{"compound": "the gas-phase dissociative ionization e⁻ + HCOCl → ClCO + H⁺ + 2 e⁻", "method": "PBE0-D3(BJ)//ωB97X-D3(BJ)", "remark": "not checked against measurements", "thermochemical threshold energy at 0 K [eV]": 17.41}